First-principles data

- Zn4In2As3I5 [Pmm2]: r2SCAN r2SCAN-calculated ε_inf 6.89
- NaCuAl2Te4 [I-42m]: r2SCAN r2SCAN-calculated ε_inf 6.79